Computed values

- amorphous indium gallium zinc oxide with an atomic ratio of In:Ga:Zn = 5:1:6, O atom (neighbours Zn at 1.91 Å (which has 3 O), Ga at 2.00 Å (5 O), In at 2.20 Å (7 O), In at 2.55 Å (5 O); 2.71 Å from the defect) at an O vacancy with one H 2.5 Å away (charge -1; as H on metal; the missing O was bonded to 3 In; the metals nearest to the vacant site are In at 1.9 Å, In at 2.2 Å, In at 2.4 Å, In at 2.5 Å and Ga at 3.6 Å): DFT (r2SCAN) (remark: not checked against measurements; a learned potential made the glass; it may ionize in a larger cell; metals trap two of the electrons, and in HSE06 such forms are almost never as stable as charge +1; includes a lasting rearrangement of the glass; without the cell's charged background, about 0.2 eV higher per unit of positive charge; with the core hole its sign may differ) initial-state O 1s binding-energy shift (relative to its element's mean in the defect-free film) 0.19 eV, initial-state O 1s binding-energy shift (relative to the same atom without the defect) 0.31 eV
- ζ-niobium pentoxide, Sr_Nb defect, with the pure elements as reservoirs: hybrid DFT (HSE06) (remark: a hybrid suits this metal reservoir poorly; not checked against measurements) formation energy with Fermi level at valence band top (charge -3) 11.23 eV
- Al2O3(0001) (α phase, bare surface), band of the rock of CH3 bonded to Si (the lower in wavenumber of 2 such; one mode per cell) at the reacting site after the step SiMe2(NMe2)2 → SiMe2(NMe2)* + NMe2*, 1.4 nm² cell: rev-vdW-DF2 (remark: not checked against measurements; other bonds also changed, which the equation doesn't show; the product may have lower forms) infrared intensity (per cell, field normal to the surface) 0.9 km/mol
- a-TiSi2O6, one Ar atom, at one cell's bottleneck, in a ring of 1 Ti, 7 Si and 8 O atoms, centred 1.75 Å from the nearest atom of the undisturbed glass, closest contact Ar to O 2.66 Å: PBE0-D3(BJ) on r2SCAN+rVV10 geometries (remark: not checked against measurements; a learned potential made the glass) barrier to permeation (highest point of the easiest path through the glass, relative to the free gas) 1.32 eV, barrier to diffusion (highest point of the easiest path through the glass, relative to the lowest site) 1.45 eV
- polar o-phase (Pca21) HfO2 (111) film with 5 layers of metal ions and vacuum on both sides, polar axis c, with 4 × (O replaced by NH) on each face per 45 Å² cell: PBEsol on r2SCAN+rVV10 geometries (remark: not checked against measurements; sensitive to the arrangement of H) vacuum level at the polarization's positive face minus that at its negative face -1.31 eV
- SiH2(NHtBu)2 adsorbed on bare Ti(0001), coverage 0.64 per nm², intact: r2SCAN+rVV10 (remark: the slab's magnetism is unchecked; the slab's magnetism is probably much exaggerated; at best metastable, as a reacted form is lower in r2SCAN+rVV10) deformation energy of the surface 0.58 eV, deformation energy of the adsorbate 2.00 eV, interaction energy of the deformed adsorbate and surface -5.42 eV, nonlocal dispersion term of the adsorption energy -0.80 eV
- Si3H8 adsorbate on Si-terminated CoSi2(111) bearing 5.4 Co atoms nm⁻², 1.12 nm² cell: optB88-vdW//rev-vdW-DF2 (remark: the same calculation in rev-vdW-DF2 missed its lab check on clean surfaces; a pose with a barely broken bond is lower; an adsorbed state may be short-lived; it may split as it lands) adsorption energy (negative if bound) -2.90 eV
- reaction AlH(hfac)* → Al(hfac)* + H* on Ir(111), hfac: hexafluoroacetylacetonate: RPBE//rev-vdW-DF2 (remark: a bond is so stretched that an adsorbate may be little more than its pieces; no saddle was found on the path) energy of the proposed path's top above the adsorbed reactant 0.16 eV